First-principles data

Rb2SrNpTe4 (P2/m) / r²SCAN+rVV10 / zz component of the Sr electric-field-gradient tensor in its principal axis system: 1.79 ×10²¹ V/m² / ηQ(Sr): 0.61 / unsigned quadrupole coupling constant (QCC) of Sr: 13.2 MHz / highest Sr NQR frequency: 2.14 MHz